## PaCo2Si2 in I4/mmm, no. 139
r²SCAN results
V/N: 14.7 Å³/atom